Within HSE06 on r²SCAN geometries, a Zn atom (neighbours O at 1.89, 1.99, 2.03 and 2.12 Å; nearest metal Ga at 2.61 Å; 2.71 Å from the defect) at interstitial H (charge 0; as H on metal; nearest metals Zn at 1.7 Å, In at 2.4 Å, Zn at 2.7 Å, Zn at 3.0 Å and Zn at 3.8 Å) in amorphous InGaZnO<sub>4</sub> with a low mass density of 5.53 g cm⁻³ (remark: a learned potential made the glass; the structure isn't a minimum in HSE06; this form is never the stable one in HSE06) is found to have a net s spin on the atom (in its PAW sphere) of -0.003 electrons, a net p spin on the atom (in its PAW sphere) of -0.003 electrons and a net d spin on the atom (in its PAW sphere) of 0.002 electrons.